First-principles data

| Compound | Case | Theory | Remark | Result |
|---|---|---|---|---|
| F-containing a-HfO2 with 0.8 HF/nm² adsorbed (rearranged structure) | reaction HF(g) → HF(surface, split or whole), 1.20 nm² slab cell | HSE06//r²SCAN+rVV10 | not checked against measurements; one patch of a glass that a learned potential made | mean reaction energy (from zero up to this coverage) -0.93 eV |
| dimer-reconstructed Si(100)-(2×1) surface, each dimer atom capped by one H, after uptake of 2.5 HCl nm⁻² | reaction HCl(g) → HCl(surface, split or whole), 1.18 nm² slab cell | r²SCAN+rVV10 | this method missed its lab check on metals; a rebuilt layer, which a real surface needn't reach | mean reaction energy (from zero up to this coverage) -1.00 eV; mean reaction energy (from 1.7 per nm² up to this coverage) -0.85 eV |
| initially clean Cu(110) after adsorption of 2.8 S atoms per nm² | reaction H2S(g) → S(surface) + H2(g), 0.72 nm² slab cell | rev-vdW-DF2//r²SCAN+rVV10 | r2SCAN+rVV10 missed its lab check | mean reaction energy (from zero up to this coverage) -1.69 eV |
| initially clean Al(110) after adsorption of 13.3 F atoms per nm² | reaction F(g) → F(surface), 0.90 nm² slab cell | RPBE//r²SCAN+rVV10 | r2SCAN+rVV10 missed its lab check; a rebuilt layer, which a real surface needn't reach | mean reaction energy (from zero up to this coverage) -5.23 eV |